DFT results

ωB97M-V/SMD//B3LYP-D4 run on hydrolysis of the Si–N bond in the silicon nitride cluster model Si(OH)3-NHSiH3 by water in aqueous solution, 2 further explicit waters, in pure water, associative path (remark: this method missed its lab check) finished: free energy of the pre-reaction complex with respect to the isolated reactants at 25 °C = 15.2 kJ/mol, relative Gibbs free energy of TS1 (Si-O bond forming and 2 H transfers, 25 °C, separated reactants set to zero) = 93.5 kJ/mol, ΔG of the adduct intermediate with respect to the separate reactants at 25 °C = 25.2 kJ/mol, Gibbs free energy change ΔG on going from the separated reactants to the second TS (Si–N scission) at 25 °C = 27.6 kJ/mol, relative Gibbs energy of the post-reaction complex (25 °C, separated reactants as zero) = -16.2 kJ/mol
r2SCAN+rVV10//rev-vdW-DF2 run on dissociation of adsorbed HCOOH into HCOO* and H* on Ir(211) bearing 1.6 hexafluoroacetylacetonate per nm², 1.82 nm² cell, hfac: hexafluoroacetylacetonate (remark: the same calculation in rev-vdW-DF2 missed its lab check on clean surfaces' barriers; any barrier to entering the layer is left out) finished: E_TS relative to the gas-phase reactant = -1.28 eV
r2SCAN+rVV10 on rev-vdW-DF2 geometries run on Ge(111) with a full monolayer of atomic H in atop positions, ordered monolayer of the alkyne C6H10 (Ge-H* + R-C≡CH → Ge-CH=CHR*, R = butyl), 4.81 molecules per nm², 2 per cell (remark: not checked against measurements) finished: grafting energy per molecule from the vapour onto the ungrafted surface (favourable when negative) = -2.33 eV
optB86b-vdW run on SnS2-supported ZrSSe layer (Se-Zr-S bottom to top) under the AbC AbC → AbC BcA sliding transition, sites lettered from the bottom, anions in capitals, strained to a common lattice (remark: not checked against measurements) finished: lattice parameter = 3.688 Å, change in the electrostatic potential jump, upper minus lower vacuum = 43.1 mV, switchable 2D polarisation (half the magnitude of the change in vertical dipole per unit area) = 0.191 pC/m
DFT (PBEsol) run on a single S adatom on Pd(111) (remark: not checked against measurements) finished: energy change on adsorbing an isolated atom on the surface (negative if bound) = -5.676 eV
LAK with a full core hole on r2SCAN geometries run on a-In-Ga-O (cation ratio In:Ga = 3:1), O atom (neighbours In at 2.13 Å (which has 6 O), In at 2.14 Å (5 O), In at 2.19 Å (6 O), In at 2.20 Å (7 O)), defect-free, quenched sample 7, 1 eV broadening, energy scale calibrated to ZnO's measured peak (remark: not checked against measurements; a learned potential made the glass) finished: σ_peak (O K-edge absorption, 1st of 3 peaks) = 1.17 Mb, absolute height of the 2nd of 3 peaks in the oxygen K-edge absorption spectrum = 0.73 Mb, oxygen K-edge X-ray absorption cross section at peak 3 of 3 = 0.60 Mb
r2SCAN ΔSCF on HSE06 geometries run on nitrided 4H-SiC/SiO2 stack with (0001) and (000-1) interfaces, C atom (bonded to 1 O at 1.43 Å and 3 Si at 1.90 to 1.95 Å; 3.0 Å from the defect's centre; 0.8 Å into the 4H-SiC from the interface at the C face (000-1) of 4H-SiC) at interstitial H (charge +1; at the interface at the C face (000-1) of 4H-SiC) in a stack (remark: atoms' shifts narrowly missed their lab check; one small model of the interface) finished: C 1s core-level shift relative to the same atom in the defect-free structure = 0.53 eV
r2SCAN molecular dynamics run on GaN (gallium nitride) (P63mc, #186), PKA on the N sublattice, wurtzite structure, bonded to 4 Ga, 192-atom cell at 0 K, kicked along [-0.37 1 -0.63 0.32], 20° from pointing at a bonded neighbour, on a line that passes 0.7 Å from the Ga atom 1.8 Å ahead, one trajectory after a recoil of 29.7 eV finished: distance between the recoiling atom and its original site 293.3 fs into the recoil = 3.38 Å, distance between the recoiling atom and its original site 438.9 fs into the recoil = 3.45 Å